First-principles data

At the RPBE level, the NiAlO2 (01-12) surface [R-3m, #166] (remark: relaxed again to a volume 10% larger than its try's) shows an adsorption energy of O by RPBE of 1.56 eV, an adsorption energy of CO by RPBE of -0.82 eV and an adsorption energy of O less that of CO by RPBE of 2.38 eV. According to RPBE, the Pd3Cu19Ag2Au12 (001) surface [C2/m, #12] (slab: large) has an adsorption energy of O by RPBE of 2.71 eV, an adsorption energy of OOH by RPBE of 4.34 eV and an adsorption energy of O less that of OOH by RPBE of -1.63 eV. According to RPBE, the Co2NiPt4Cu2 (0001) surface [P-3m1, #164] (slab: large) has an adsorption energy of O by RPBE of 2.39 eV, an adsorption energy of OOH by RPBE of 4.39 eV and an adsorption energy of O less that of OOH by RPBE of -2.01 eV. According to RPBE, the Pd2PtSe (001) surface [Cmcm, #63] (slab: large) has an adsorption energy of O by RPBE of 1.77 eV, an adsorption energy of OH by RPBE of 0.81 eV and an adsorption energy of O less that of OH by RPBE of 0.95 eV. At the RPBE level, Rh3In5SiTe [Fmm2, #42] (remark: −0.25 eV and −0.24 eV on other faces) shows an adsorption energy of O by RPBE of 0.61 eV. According to RPBE, the A15 Mo3Ge (100) surface has an adsorption energy of O by RPBE of -1.26 eV, an adsorption energy of N by RPBE of -1.10 eV and an adsorption energy of N less that of O by RPBE of 0.16 eV. According to RPBE, the Pd5SnP (112) surface [P4/mmm, #123] has an adsorption energy of O by RPBE of 0.83 eV, an adsorption energy of OH by RPBE of 0.54 eV and an adsorption energy of O less that of OH by RPBE of 0.29 eV. According to RPBE, the YPd4Cu6Au2 (100) surface [Cm, #8] has an adsorption energy of O by RPBE of 0.31 eV, an adsorption energy of CO by RPBE of -1.10 eV and an adsorption energy of O less that of CO by RPBE of 1.40 eV. At the RPBE level, the (010) surface of Pd2Cu3Hg2 [Cmcm] shows an adsorption energy of O by RPBE of 2.44 eV, an adsorption energy of OOH by RPBE of 4.10 eV and an adsorption energy of O less that of OOH by RPBE of -1.66 eV. At the RPBE level, the YGe3 (131) surface [Cmcm, #63] (slab: large) shows an adsorption energy of O by RPBE of -0.97 eV. According to RPBE, the Pt3Tl (0001) surface [P63/mmc, #194] has an adsorption energy of O by RPBE of 1.19 eV, an adsorption energy of OH by RPBE of 1.12 eV and an adsorption energy of O less that of OH by RPBE of 0.07 eV. At the RPBE level, the Fe7Pd3 (001) surface [P-1, #2] shows an adsorption energy of O by RPBE of 0.60 eV. At the RPBE level, the (111) surface of MgCrPt2 [P4/mmm] shows an adsorption energy of O by RPBE of -0.39 eV, an adsorption energy of CO by RPBE of -0.96 eV and an adsorption energy of O less that of CO by RPBE of 0.57 eV. At the RPBE level, the V3Ni10Zn (001) surface [C2/m, #12] shows an adsorption energy of O by RPBE of 0.23 eV, an adsorption energy of CO by RPBE of -1.37 eV and an adsorption energy of O less that of CO by RPBE of 1.60 eV. According to RPBE, the Ca2Ir2O7 (111) surface [Fd-3m, #227] has an adsorption energy of O by RPBE of 1.54 eV, an adsorption energy of Cl by RPBE of -0.61 eV and an adsorption energy of O less that of Cl by RPBE of 2.15 eV. According to RPBE, TiRu2OsAl2 [P-3m1, #164] (remark: −1.80 eV on another face) has an adsorption energy of O by RPBE of -1.31 eV.